water-solvated [TaF(OH)$_4$(H$_2$O)] complex, singlet with an octahedral ligand arrangement by B3LYP-D4/C-PCM with 12 explicit outer waters -> Ta–F bond length (avg.) 1.956 Å, mean Ta–OH bond distance 1.955 Å, mean Ta–O(H2O) bond length 2.275 Å, number of hydrogen bonds donated to outer-sphere water molecules 6, number of hydrogen bonds accepted from outer-sphere water molecules 5
[TaOF$_3$(OH)(H$_2$O)]⁻(aq), singlet with an octahedral ligand arrangement by B3LYP-D4/C-PCM with 12 explicit outer waters -> Ta–F bond length (avg.) 1.977 Å, mean bond length ⟨Ta–O$_{oxo}$⟩ 1.783 Å, mean Ta–OH bond distance 1.971 Å, mean Ta–O(H2O) bond length 2.338 Å, number of hydrogen bonds donated to outer-sphere water molecules 3, number of hydrogen bonds accepted from outer-sphere water molecules 7
aqueous [TaOF2(OH)3]²⁻, octahedral, singlet by B3LYP-D4/C-PCM with 12 explicit outer waters -> Ta–F bond length (avg.) 2.051 Å, mean bond length ⟨Ta–O$_{oxo}$⟩ 1.830 Å, mean Ta–OH bond distance 2.015 Å, number of hydrogen bonds donated to outer-sphere water molecules 3, number of hydrogen bonds accepted from outer-sphere water molecules 8
water-solvated [TaF$_4$(OH)(H$_2$O)] complex, singlet with an octahedral ligand arrangement by B3LYP-D4/C-PCM with 12 explicit outer waters -> Ta–F bond length (avg.) 1.945 Å, mean Ta–OH bond distance 1.846 Å, mean Ta–O(H2O) bond length 2.149 Å, number of hydrogen bonds donated to outer-sphere water molecules 3, number of hydrogen bonds accepted from outer-sphere water molecules 3